MgF2 (Pa-3), (100) surface, ending in F over Mg, from the bulk band edges by HSE06 -> valence band maximum below the vacuum level 11.0 eV
Ru4LaSb12 (Im-3), single copper impurity atom by r2SCAN (remark: it replaces Ru) -> dissolution energy at saturation -0.38 eV, misfit volume ΔV 1.7 Å³ per solute atom
GeSb6Te10 (R-3m) by r2SCAN+rVV10 -> heat of formation -0.1 eV/atom; vs lab value: formation enthalpy -191.51 kJ/mol (layered tetradymite-like, 298 K, silver-saturated, extrapolated from 455-505 K, EMF of galvanic cells)
(0001)-oriented SmKS2 surface (R-3m), half a layer of K termination above S, from the bulk band edges by r2SCAN+rVV10 (remark: 4f levels left out) -> valence band maximum below the vacuum level 2.3 eV